Simulation summary

crystal & space group & theory & formation energy [eV per atom] \\
\hline
W23Si44Bi8As2 & P4/mmm & r²SCAN & -0.2 \\
LiZnGaGeP2S2 & P2 & HSE06 & -0.7 \\
Nb12Sn3Bi & Fm-3 & r²SCAN & -0.2 \\
YRh3Bi2 & P6/mmm & rev-vdW-DF2 & -0.3 \\